First-principles data

Crystal, Symmetry, System, Method, Remark, low-frequency dielectric constant, measured
KInSe2, I4/mcm, -, DFT (PBEsol), -, 10.2, -
BaPbMo2O8, "I-4, tetragonal", -, DFT (PBEsol), -, 27.0, -
Ca3SbCl3, "Pm-3m, cubic", -, DFT (PBEsol), -, 19.1, -
GaYN2, "P-4m2, tetragonal", -, DFT (PBEsol), -, 13.5, -
Cu2O, Pn-3m, at 10 GPa, DFT (PBEsol), doubtful, 12.6, Cu2O (Pn-3m) at ambient pressure: static permittivity 7.5
Al4AsP3, "P-43m, cubic", -, DFT (PBEsol), doubtful, 10.8, -
ScAlN2, "R-3m, rhombohedral", -, DFT (PBEsol), -, 31.4, -
SrCaMg4Sb4, C2/m, -, DFT (PBEsol), doubtful, 16.6, -
Si2As2O, Cmc21, -, DFT (PBEsol), -, 12.0, -
PbZnS2, "P-4m2, tetragonal", -, DFT (PBEsol), -, 12.6, -
CaMg2As2, "P-3m1, trigonal", -, DFT (PBEsol), -, 15.7, -
YAlN2, "P3m1, trigonal", -, DFT (PBEsol), -, 12.4, -